Within Boltzmann equation in r²SCAN, double perovskite strontium aluminum tantalate (Fm-3m) (temperature: 300) is found to have an isotropic average of the lattice thermal conductivity tensor at room temperature (Boltzmann transport, r2SCAN meta-GGA) of 9.25 W m⁻¹ K⁻¹, a 300 K lattice thermal conductivity (LTC) in the lowest-κ direction from r2SCAN Boltzmann transport calculations of 9.25 W m⁻¹ K⁻¹, a max-to-min anisotropy ratio of the phonon thermal conductivity at room temperature from r²SCAN BTE calculations of 1.00, an average frequency-normalised phonon broadening at room temperature at the r2SCAN level of 1.9 % and a coherence fraction κ_C/(κ_P + κ_C) at room temperature from r2SCAN BTE calculations of 7.44 %.

Within Boltzmann equation in r²SCAN, Ag2CdGeSe4 (I-4) (temperature: 300) is found to have an isotropic average of the lattice thermal conductivity tensor at room temperature (Boltzmann transport, r2SCAN meta-GGA) of 0.44 W m⁻¹ K⁻¹, a 300 K lattice thermal conductivity (LTC) in the lowest-κ direction from r2SCAN Boltzmann transport calculations of 0.43 W m⁻¹ K⁻¹, a max-to-min anisotropy ratio of the phonon thermal conductivity at room temperature from r²SCAN BTE calculations of 1.10, an average frequency-normalised phonon linewidth at room temperature (Boltzmann transport, r2SCAN) of 7.96 % and a coherence fraction κ_C/(κ_P + κ_C) at room temperature from r2SCAN BTE calculations of 30.43 %.

Within Boltzmann equation in r²SCAN, ordered Mg0.75Cd0.25S (Pmn2_1) (temperature: 300, grain: 20) is found to have an isotropic average of the lattice thermal conductivity tensor at room temperature (Boltzmann transport, r2SCAN meta-GGA) of 8.78 W m⁻¹ K⁻¹, a 300 K lattice thermal conductivity (LTC) in the lowest-κ direction from r2SCAN Boltzmann transport calculations of 7.76 W m⁻¹ K⁻¹, a max-to-min anisotropy ratio of the phonon thermal conductivity at room temperature from r²SCAN BTE calculations of 1.22, an average frequency-normalised phonon linewidth at room temperature (Boltzmann transport, r2SCAN) of 1.03 %, a coherence fraction κ_C/(κ_P + κ_C) at room temperature from r2SCAN BTE calculations of 2.20 % and an average lattice thermal conductivity at room temperature for a grain size of 20 nm (r2SCAN) of 2.53 W m⁻¹ K⁻¹.

ordered Mg0.5Cd0.5O (Pna2_1) (temperature: 300) was studied in Boltzmann equation in r²SCAN, where its isotropic average of the lattice thermal conductivity tensor at room temperature (Boltzmann transport, r2SCAN meta-GGA) equals 11.19 W m⁻¹ K⁻¹, its 300 K lattice thermal conductivity (LTC) in the lowest-κ direction from r2SCAN Boltzmann transport calculations equals 10.12 W m⁻¹ K⁻¹, its max-to-min anisotropy ratio of the phonon thermal conductivity at room temperature from r²SCAN BTE calculations equals 1.19, its average frequency-normalised phonon linewidth at room temperature (Boltzmann transport, r2SCAN) equals 0.99 % and its coherence fraction κ_C/(κ_P + κ_C) at room temperature from r2SCAN BTE calculations equals 1.57 %.

Zn3BeS4 (I-42m) (temperature: 300) was studied in Boltzmann equation in r²SCAN, where its isotropic average of the lattice thermal conductivity tensor at room temperature (Boltzmann transport, r2SCAN meta-GGA) equals 18.86 W m⁻¹ K⁻¹, its 300 K lattice thermal conductivity (LTC) in the lowest-κ direction from r2SCAN Boltzmann transport calculations equals 18.45 W m⁻¹ K⁻¹, its max-to-min anisotropy ratio of the phonon thermal conductivity at room temperature from r²SCAN BTE calculations equals 1.07, its average frequency-normalised phonon broadening at room temperature at the r2SCAN level equals 0.7 % and its wave-like tunneling fraction of the lattice thermal conductivity at room temperature calculated with r2SCAN equals 0.55 %.

Experimentally, CuGaTe2 (I-42d) has a thermal conductivity of 0.064 W/(cm K) (chalcopyrite). Within Boltzmann equation in r²SCAN, chalcopyrite copper gallium ditelluride (I-42d) (temperature: 300) is found to have an isotropic average of the lattice thermal conductivity tensor at room temperature (Boltzmann transport, r2SCAN meta-GGA) of 11.85 W m⁻¹ K⁻¹, a 300 K lattice thermal conductivity (LTC) in the lowest-κ direction from r2SCAN Boltzmann transport calculations of 11.84 W m⁻¹ K⁻¹, a max-to-min anisotropy ratio of the phonon thermal conductivity at room temperature from r²SCAN BTE calculations of 1.00 and an average frequency-normalised phonon broadening at room temperature at the r2SCAN level of 1.0 %.

Within Boltzmann equation in r²SCAN, brannerite-type MgV2O6 (C2/m) (temperature: 300) is found to have an isotropic average of the lattice thermal conductivity tensor at room temperature (Boltzmann transport, r2SCAN meta-GGA) of 5.18 W m⁻¹ K⁻¹, a lattice thermal conductivity along the least conductive direction at room temperature (r2SCAN) of 3.51 W m⁻¹ K⁻¹, a κ_ph anisotropy (most conductive over least conductive direction) at room temperature in r2SCAN of 2, an average frequency-normalised phonon broadening at room temperature at the r2SCAN level of 3.3 % and a coherence fraction κ_C/(κ_P + κ_C) at room temperature from r2SCAN BTE calculations of 10.00 %.

MgCdZn2Te4 (I-4) (temperature: 300) was studied in Boltzmann equation in r²SCAN+rVV10, where its isotropic average of the lattice thermal conductivity tensor at room temperature (Boltzmann transport, r2SCAN meta-GGA) equals 6.75 W m⁻¹ K⁻¹, its 300 K lattice thermal conductivity (LTC) in the lowest-κ direction from r2SCAN Boltzmann transport calculations equals 6.56 W m⁻¹ K⁻¹, its max-to-min anisotropy ratio of the phonon thermal conductivity at room temperature from r²SCAN BTE calculations equals 1.04, its average frequency-normalised phonon linewidth at room temperature (Boltzmann transport, r2SCAN) equals 1.18 % and its coherence fraction κ_C/(κ_P + κ_C) at room temperature from r2SCAN BTE calculations equals 1.11 %.

Within Boltzmann equation in r²SCAN+rVV10, Zn3In2Te6 (C2) (temperature: 300) is found to have an isotropic average of the lattice thermal conductivity tensor at room temperature (Boltzmann transport, r2SCAN meta-GGA) of 3.76 W m⁻¹ K⁻¹, a 300 K lattice thermal conductivity (LTC) in the lowest-κ direction from r2SCAN Boltzmann transport calculations of 3.58 W m⁻¹ K⁻¹, a max-to-min anisotropy ratio of the phonon thermal conductivity at room temperature from r²SCAN BTE calculations of 1.11, an average frequency-normalised phonon linewidth at room temperature (Boltzmann transport, r2SCAN) of 1.20 % and a coherence fraction κ_C/(κ_P + κ_C) at room temperature from r2SCAN BTE calculations of 1.89 %.

In experiments on TiNiSn (F-43m), the thermal conductivity is 8 W/(m K) (half-Heusler, 298 K, total, approximate, steady state). half-Heusler titanium nickel stannide (temperature: 300, grain: 1) was studied in Boltzmann equation in r²SCAN, where its isotropic average of the lattice thermal conductivity tensor at room temperature (Boltzmann transport, r2SCAN meta-GGA) equals 17.69 W m⁻¹ K⁻¹, its 300 K lattice thermal conductivity (LTC) in the lowest-κ direction from r2SCAN Boltzmann transport calculations equals 17.69 W m⁻¹ K⁻¹, its max-to-min anisotropy ratio of the phonon thermal conductivity at room temperature from r²SCAN BTE calculations equals 1.00, its average frequency-normalised phonon linewidth at room temperature (Boltzmann transport, r2SCAN) equals 0.57 %, its coherence fraction κ_C/(κ_P + κ_C) at room temperature from r2SCAN BTE calculations equals 0.48 % and its isotropically averaged lattice contribution to the thermal conductivity at room temperature for a crystallite size of 1 nm (Boltzmann equation, r2SCAN functional) equals 0.660 W m⁻¹ K⁻¹.

In the lab, Ga0.5Al0.5As (alloy, F-43m) shows a thermal conductivity of 11 W/(m K) (alloy). Within Boltzmann equation in r²SCAN, CuPt-ordered Ga0.5Al0.5As is found to have an isotropic average of the lattice thermal conductivity tensor at room temperature (Boltzmann transport, r2SCAN meta-GGA) of 43.91 W m⁻¹ K⁻¹, a 300 K lattice thermal conductivity (LTC) in the lowest-κ direction from r2SCAN Boltzmann transport calculations of 39.22 W m⁻¹ K⁻¹, a max-to-min anisotropy ratio of the phonon thermal conductivity at room temperature from r²SCAN BTE calculations of 1.18, an average frequency-normalised phonon linewidth at room temperature (Boltzmann transport, r2SCAN) of 0.31 % and a coherence fraction κ_C/(κ_P + κ_C) at room temperature from r2SCAN BTE calculations of 0.15 %.

Within Boltzmann equation in r²SCAN, Ga3SiCN3 (Pm) (temperature: 300, grain: 1000) is found to have an isotropic average of the lattice thermal conductivity tensor at room temperature (Boltzmann transport, r2SCAN meta-GGA) of 133.64 W m⁻¹ K⁻¹, a 300 K lattice thermal conductivity (LTC) in the lowest-κ direction from r2SCAN Boltzmann transport calculations of 121.22 W m⁻¹ K⁻¹, a max-to-min anisotropy ratio of the phonon thermal conductivity at room temperature from r²SCAN BTE calculations of 1.26, an average frequency-normalised phonon linewidth at room temperature (Boltzmann transport, r2SCAN) of 0.29 %, a coherence fraction κ_C/(κ_P + κ_C) at room temperature from r2SCAN BTE calculations of 0.06 % and an isotropically averaged lattice contribution to the thermal conductivity at room temperature for a crystallite size of 1000 nm (Boltzmann equation, r2SCAN functional) of 72.38 W m⁻¹ K⁻¹.